Simulation summary

The band of the Hf-O stretch of OH bonded to Hf (one mode per cell) at the reacting site after the step (O)2HfCl2* + H2O → (O)2HfCl(OH)* + HCl (earlier: HfCl4 binds at O-H and loses Cl as HCl, then the grafted group loses Cl as HCl to another O-H) on a-SiO2 (4.1 OH/nm²) (1.5 nm² per periodic cell) was studied in HSE06-D3(BJ) (remark: such values missed their lab check in r2SCAN+rVV10; one small patch, and a learned potential made the glass; the product may have lower forms; less sure, as it couples to atoms that were held), where its wave number (harmonic) equals 728 cm⁻¹.
The band of the bend of SiH bonded to four Si (mixed with the bend of GeH bonded to three Si; 2 modes per cell) at the reacting site before the step H* + H* → H2(g) (at an adatom and the nearest rest atom (Si-H and Ge-H)) on otherwise clean Si(111)-2×2 with adatoms (1.5 nm² per periodic cell) was studied in rev-vdW-DF2, where its ω_harm (intensity-weighted mean) equals 540 cm⁻¹.